1. GaAlBNAs2 (Cm): GGA-PBEsol (remark: doubtful: the cell and its end members may not have kept one structure) mixing energy relative to GaB2NAs2 and GaAl2NAs2 in the P3m1 structure 81.23 meV per atom